Computed values

When trigonal lutetium fluoride in P3̄m1 is calculated with GGA-PBE, the unit-cell parameter a is 3.873 Å. We ran Stillinger-Weber (force field) on Zn5S4Te in I-4m2 and found that its atomic volume is 21.7 Å3/atom.